compound & space group & method & result \\
\hline
cubic NiNb3 & Pm-3n & TM & electronic density of states near the Fermi level (within about 0.2 eV) 1.143 states/eV per atom \\
orthorhombic PbSrSb2O4Cl2 & Amm2 & evGW0@r2SCAN & calculated energy band gap 4.1 eV \\